CuCdGaTe3 (space group Cm); DFT-r2SCAN; volume per atom: 29.8 Å³/atom
SrCa2Ga (space group P4/mmm); DFT (LDA); volume per atom: 32.4 Å³/atom
Th2N2ClF (space group R3m); DFT-PBEsol; volume per atom: 18.4 Å³/atom
ScPd2Cu (space group P4/mmm); DFT (LDA); volume per atom: 14.1 Å³/atom
ScZrRu2 (space group I4/mmm); DFT-HSE06; volume per atom: 16.6 Å³/atom
ordered Sn0.5Ge2.5N4 (space group F-43m), (001)-plane biaxial strain: +1.6%; r2SCAN+SOC; volume per atom: 10.6 Å³/atom
ordered CdS0.75Te0.25 (space group Cm); PET-OMAD-S (machine-learned potential); volume per atom: 26.9 Å³/atom
SrW2O6 (space group C2/m), -1.5% biaxial strain in the (001) plane; DFT-PBEsol; volume per atom: 13.6 Å³/atom
BiInSe3 (space group R3m); r2SCAN+D3(BJ); volume per atom: 27.2 Å³/atom
RbMgSb (space group P4/nmm); DFT (LDA); volume per atom: 31.5 Å³/atom
CaCo2B2O (space group I4/mmm); DFT-r2SCAN; volume per atom: 10.2 Å³/atom
ordered AlP0.25As0.25Sb0.5 (space group Amm2); DFT (LDA); volume per atom: 24.8 Å³/atom
MgCdInBi (space group Pmmm); DFT (LDA); volume per atom: 24.0 Å³/atom
Zr2Co2Cu (space group Immm); PET-OMat-S (machine-learned potential); volume per atom: 15.4 Å³/atom
ordered CsCd0.5Zn0.5F3 (space group Fm-3m); DFT-r2SCAN; volume per atom: 16.3 Å³/atom
AlSF (space group P3m1); rVV10; volume per atom: 19.2 Å³/atom